Computed values

HfSiO4 [I41/amd], P on Si's site next to interstitial H, charge -1, spin 1/2, about C1 symmetry, nucleus: H with 1 P at 1.40 Å, part of the defect, 1.4 Å from the atom with the most spin by PBEsol on HSE06 geometries (remark: this charge is never the stable one) → isotropic component of the ¹H hyperfine tensor 84.7 MHz, T(¹H) (A∥ = A_iso + 2T) 6.60 MHz, spin-up minus spin-down electron count in the atom's Voronoi cell 0.081 electrons
ZrSiO₄ [#141], vacant oxygen site paired with the hydrogen interstitial (Va_O–Hᵢ), charge -2, spin 1/2, about C1 symmetry, nucleus: H with 2 Zr at 1.87 to 2.02 Å, 1 Si at 2.01 Å and 1 O at 2.12 Å, part of the defect, 1.87 Å from the atom with the most spin by DD-PBE0 on HSE06 geometries → isotropic component of the ¹H hyperfine tensor -12.9 MHz, T(¹H) (A∥ = A_iso + 2T) -6.07 MHz, spin-up minus spin-down electron count in the atom's Voronoi cell 0.114 electrons